We ran r2SCAN+rVV10 on AlLi3MgSe2Te2 (Pnma, #62) and found that its volume is 24.0 A^3/atom.
When H5MgRb3 (Immm, #71) is calculated with PET-MAD, harmonic (on a structure that the potential relaxed and DFT didn't), the lowest zone-center optical phonon frequency (MLIP, imaginary shown as negative) is 61 1/cm, the maximum phonon frequency at Γ from a machine-learned interatomic potential (no NAC) is 1101 1/cm, the lowest phonon frequency at cell-doubling wavevectors from a machine-learning potential (negative if imaginary) is 39 1/cm, the MLIP minimum phonon frequency ω_min (negative if imaginary, otherwise 0) is 0 1/cm, the MLIP maximum phonon frequency is 1222 1/cm and the MLIP-predicted mean phonon wavenumber is 475 1/cm.